| Formula | Space group | Theory | Result |
|---|---|---|---|
| LiPd₆Si₄ | P6̄m2 | r²SCAN | nearest neighbours (Pd–Si) 2.39 Å; nearest neighbours (Li–Si) 2.92 Å |
| C₁₈H₁₂N₄ | P1̄ | r2SCAN+rVV10 | nearest neighbours (C–H) 1.08 Å; nearest neighbours (C–N) 1.16 Å; nearest neighbours (C–C) 1.38 Å |
| Zr₂Co₂Ir₂ZnAl | P4̄m2 | r²SCAN | nearest neighbours (Ir–Al) 2.67 Å; nearest neighbours (Zr–Ir) 2.67 Å; nearest neighbours (Zr–Co) 2.69 Å; nearest neighbours (Co–Zn) 2.70 Å |
| Ti₃V₃Ir₂ | R32 | r²SCAN | nearest neighbours (Ti–V) 2.44 Å; nearest neighbours (V–Ir) 2.70 Å |
| Rb₃Zn₂F₉ | R3̄c | r²SCAN | nearest neighbours (Zn–F) 1.88 Å; nearest neighbours (Rb–F) 2.91 Å |
| MoFe₂ Laves phase | P6₃/mmc | r²SCAN | nearest neighbours (Fe–Fe) 2.36 Å; nearest neighbours (Mo–Fe) 2.79 Å |
| LiTl2BSe4 | I-4 | r2SCAN+rVV10 | nearest neighbours (B–Se) 2.06 Å; nearest neighbours (Li–Se) 2.62 Å; nearest neighbours (Tl–Se) 2.72 Å |
| Sn₅Ge₃Br₁₆ | Cm | r2SCAN+rVV10 | nearest neighbours (Ge–Br) 2.54 Å; nearest neighbours (Sn–Br) 2.77 Å |
| NbMo₂Ge₆ | C222 | r²SCAN | nearest neighbours (Ge–Ge) 2.63 Å; nearest neighbours (Mo–Ge) 2.63 Å; nearest neighbours (Nb–Ge) 2.67 Å |
| BaNi₂Si | Pmmn | r²SCAN | nearest neighbours (Ni–Si) 2.34 Å; nearest neighbours (Ba–Ni) 3.10 Å |
| Ba₂Rh₅B₄ | Fmmm | r²SCAN | nearest neighbours (Rh–B) 2.16 Å; nearest neighbours (Ba–B) 3.13 Å |
| Mg₅Rh₂AgIn₂ | P4/mbm | r²SCAN | nearest neighbours (Mg–Rh) 2.62 Å; nearest neighbours (Rh–In) 2.82 Å; nearest neighbours (Mg–Ag) 2.94 Å |